{"formula": "Nb atom occupying an Ni site in amorphous Ni55W45", "case": "site-averaged", "xc": "r2SCAN meta-GGA", "remark": "a learned potential made the glass", "Bader charge on the Nb atom [e]": 0.97, "atoms-in-molecules (AIM) volume of Nb [Å^3]": 12.8, "local moment on the Nb atom [Bohr magnetons]": 0, "distance between Nb and the closest atom [Å]": 2.43}